DFT results

[r²SCAN] orthorhombic KH₂PO₄: largest coupling of a longitudinal thickness vibration = 0.2 %, largest longitudinal piezoelectric strain coefficient = 2.1 pC/N, largest longitudinal piezoelectric stress coefficient = 0.08 C/m², largest transverse coefficient e31,f of a clamped film = 0.11 C/m², largest longitudinal piezoelectric voltage coefficient = 52.0 mV m/N, largest harvesting figure e31,f²/ε = 0.3 GPa
[r²SCAN+rVV10] InPS₄ in I-4: largest coupling of a longitudinal thickness vibration = 0.8 %, largest longitudinal piezoelectric strain coefficient = 5.3 pC/N, largest longitudinal piezoelectric stress coefficient = 0.19 C/m², largest transverse coefficient e31,f of a clamped film = 0.35 C/m², largest longitudinal piezoelectric voltage coefficient = 67.8 mV m/N, largest harvesting figure e31,f²/ε = 1.3 GPa
[r²SCAN] CaNbO3(OH) in P21: largest coupling of a longitudinal thickness vibration = 31.5 %, largest longitudinal piezoelectric strain coefficient = 56.3 pC/N, largest longitudinal piezoelectric stress coefficient = 3.77 C/m², largest transverse coefficient e31,f of a clamped film = 5.18 C/m², largest longitudinal piezoelectric voltage coefficient = 117.3 mV m/N, largest harvesting figure e31,f²/ε = 66.9 GPa
[r²SCAN+rVV10] LiAlCl4 in I-4: largest coupling of a longitudinal thickness vibration = 2.2 %, largest longitudinal piezoelectric strain coefficient = 9.5 pC/N, largest longitudinal piezoelectric stress coefficient = 0.13 C/m², largest transverse coefficient e31,f of a clamped film = 0.13 C/m², largest longitudinal piezoelectric voltage coefficient = 265.0 mV m/N, largest harvesting figure e31,f²/ε = 0.5 GPa
[r²SCAN] AgZnPO₄ in I-4: largest coupling of a longitudinal thickness vibration = 7.8 %, largest longitudinal piezoelectric strain coefficient = 17.9 pC/N, largest longitudinal piezoelectric stress coefficient = 0.69 C/m², largest longitudinal piezoelectric voltage coefficient = 217.0 mV m/N, hydrostatic piezoelectric coefficient = 0.0 pC/N, largest piezoelectric shear coefficient = 56.7 pC/N
[r²SCAN] CaAlSiN₃ in Cc: largest coupling of a longitudinal thickness vibration = 1.3 %, largest longitudinal piezoelectric strain coefficient = 3.1 pC/N, largest longitudinal piezoelectric stress coefficient = 0.59 C/m², largest transverse coefficient e31,f of a clamped film = 0.87 C/m², largest longitudinal piezoelectric voltage coefficient = 31.6 mV m/N, largest harvesting figure e31,f²/ε = 8.0 GPa
[r²SCAN] Li₂BeH₄ in I-4: largest coupling of a longitudinal thickness vibration = 6.2 %, largest longitudinal piezoelectric strain coefficient = 12.2 pC/N, largest longitudinal piezoelectric stress coefficient = 0.39 C/m², largest transverse coefficient e31,f of a clamped film = 0.47 C/m², largest longitudinal piezoelectric voltage coefficient = 208.7 mV m/N, largest harvesting figure e31,f²/ε = 4.4 GPa
[r²SCAN] RbNaSiO₃ in Aea2: largest coupling of a longitudinal thickness vibration = 6.0 %, largest longitudinal piezoelectric strain coefficient = 10.3 pC/N, largest longitudinal piezoelectric stress coefficient = 0.55 C/m², largest transverse coefficient e31,f of a clamped film = 0.20 C/m², largest longitudinal piezoelectric voltage coefficient = 128.0 mV m/N, largest harvesting figure e31,f²/ε = 0.7 GPa
[r²SCAN] Ba₃SnS₄ in R3m: largest coupling of a longitudinal thickness vibration = 7.7 %, largest longitudinal piezoelectric strain coefficient = 33.5 pC/N, largest longitudinal piezoelectric stress coefficient = 0.59 C/m², largest transverse coefficient e31,f of a clamped film = 0.51 C/m², largest longitudinal piezoelectric voltage coefficient = 248.1 mV m/N, largest harvesting figure e31,f²/ε = 2.1 GPa
[r²SCAN] Ba₄Ti₃GeO₁₂ in R3m: largest coupling of a longitudinal thickness vibration = 37.5 %, largest longitudinal piezoelectric strain coefficient = 120.1 pC/N, largest longitudinal piezoelectric stress coefficient = 8.56 C/m², largest transverse coefficient e31,f of a clamped film = 11.58 C/m², largest longitudinal piezoelectric voltage coefficient = 65.8 mV m/N, largest harvesting figure e31,f²/ε = 81.3 GPa
[r²SCAN] Li₂SeO₄·H₂O in P1: largest coupling of a longitudinal thickness vibration = 9.5 %, largest longitudinal piezoelectric stress coefficient = 0.47 C/m², largest transverse coefficient e31,f of a clamped film = 0.43 C/m², largest harvesting figure e31,f²/ε = 4.0 GPa, hydrostatic piezoelectric coefficient = 5.6 pC/N, largest coupling of a shear thickness vibration = 12.4 %
[r²SCAN] Na₃VO₄ in P-43m: largest coupling of a longitudinal thickness vibration = 8.2 %, largest longitudinal piezoelectric strain coefficient = 12.7 pC/N, largest longitudinal piezoelectric stress coefficient = 0.58 C/m², largest transverse coefficient e31,f of a clamped film = 0.59 C/m², largest longitudinal piezoelectric voltage coefficient = 232.2 mV m/N, largest harvesting figure e31,f²/ε = 7.1 GPa
[r²SCAN+rVV10] GaPO₄ in I-4: largest coupling of a longitudinal thickness vibration = 3.4 %, largest longitudinal piezoelectric strain coefficient = 6.7 pC/N, largest longitudinal piezoelectric stress coefficient = 0.30 C/m², largest transverse coefficient e31,f of a clamped film = 0.50 C/m², largest longitudinal piezoelectric voltage coefficient = 152.1 mV m/N, largest harvesting figure e31,f²/ε = 5.9 GPa
[r²SCAN+rVV10] Nd₃AgSiS₇ in P6₃: largest coupling of a longitudinal thickness vibration = 1.6 %, largest longitudinal piezoelectric strain coefficient = 7.5 pC/N, largest longitudinal piezoelectric stress coefficient = 0.52 C/m², largest transverse coefficient e31,f of a clamped film = 0.55 C/m², largest longitudinal piezoelectric voltage coefficient = 55.1 mV m/N, largest harvesting figure e31,f²/ε = 2.3 GPa
[r²SCAN] K₃Nb₃O₆(BO₃)₂ in P31m: largest coupling of a longitudinal thickness vibration = 43.1 %, largest longitudinal piezoelectric strain coefficient = 36.8 pC/N, largest longitudinal piezoelectric stress coefficient = 4.38 C/m², largest transverse coefficient e31,f of a clamped film = 2.30 C/m², largest longitudinal piezoelectric voltage coefficient = 108.0 mV m/N, largest harvesting figure e31,f²/ε = 17.0 GPa
[r²SCAN+rVV10] NaLi₄I₅ in Cmc2₁: largest coupling of a longitudinal thickness vibration = 8.9 %, largest longitudinal piezoelectric strain coefficient = 32.5 pC/N, largest longitudinal piezoelectric stress coefficient = 0.30 C/m², largest transverse coefficient e31,f of a clamped film = 0.32 C/m², largest longitudinal piezoelectric voltage coefficient = 574.0 mV m/N, largest harvesting figure e31,f²/ε = 2.1 GPa